Computed values

- Rb2KSbF6 (space group Fm-3m): DFT (r2SCAN) net magnetic moment 0.00 μB/atom
- CsY2CuS4 (space group Cmcm): DFT (r2SCAN) net magnetic moment 0.00 μB/atom